SrRh2Ga2 (#139), neutral interstitial N atom, 25-atom supercell; DFT-r2SCAN; largest shift of a host atom 0.439 Å
BaSrRu2O6 (#194); DFT-PBEsol; formation energy -1.89 eV/atom
In2AlTe4 (#121), neutral vacancy on the Te sublattice, 28-atom simulation cell, with respect to the elemental phases; r2SCAN+rVV10+SOC (remark: doubtful: it includes the strain energy of another functional's geometry); formation energy 1.10 eV
TiAl12 (Im-3), (001) surface, 7.6 Å film; DFT-PBEsol; surface energy 1.12 J/m2